Simulation summary

## ZrCo6Ge6 (P6/mmm), (10-11) surface, 3.8 Å film
PBE results
electron work function: 4.56 eV

## NiCu(11-20) surface (P-6m2, No. 187), 6.2 Å film
PBE results
electron work function: 4.58 eV

## SrBi3, (111) film, about 12 Å thick, with P for the outermost Bi
PBEsol results
electron work function: 3.75 eV

## α-chromium(110) surface, 10.0 Å film
optB88-vdW results
remark: doubtful
electron work function: 5.02 eV
experiment: Cr (Im-3m): work function = 4.44 eV (photoelectric)

## NbWSi4 (P21/m), (010) surface, 4.6 Å film
PBEsol results
electron work function: 4.29 eV

## CoCu2(001) surface (I4/mmm, No. 139), 11.2 Å film
RPBE results
electron work function: 4.35 eV

## Ni2HgSi, film, in (110) orientation,, about 8 Å thick (on the ordered crystal's own axes), with In for the outermost Hg
PBE results
electron work function: 4.48 eV

## half-Heusler TaFeSb(110) surface (F-43m, No. 216), 18.9 Å film
PBEsol results
remark: doubtful
electron work function: 4.28 eV